DFT results

Formula  System  Theory  Remark  Mean reaction energy (from zero up to this coverage) [eV]
O-covered Al(111) at a coverage of 4.8 O atoms/nm², starting from the clean surface  reaction H2O(g) → O(surface) + H2(g), 0.83 nm² cell  rev-vdW-DF2//r2SCAN+rVV10  r2SCAN+rVV10 missed its lab check  -2.20
Si(110):H with one H on every top-layer Si atom, after uptake of 0.8 HCl per nm²  reaction HCl(g) → HCl(surface, split or whole), 1.25 nm² cell  HSE06//r2SCAN+rVV10  r2SCAN+rVV10 missed its lab check on metals; a rebuilt layer, which a real surface needn't reach  -0.20